{"formula": "Mg3MnO4", "sg": "No. 139", "xc": "r2SCAN+U", "bulk modulus B [GPa]": 163}
{"formula": "HfTi5C5", "sg": "No. 12", "xc": "r²SCAN", "bulk modulus B [GPa]": 220}
{"formula": "Ir2ZrIn", "sg": "I4/mmm", "xc": "r²SCAN", "bulk modulus B [GPa]": 211}
{"formula": "Sc4Co7Ge6", "sg": "No. 229", "xc": "r²SCAN", "bulk modulus B [GPa]": 143}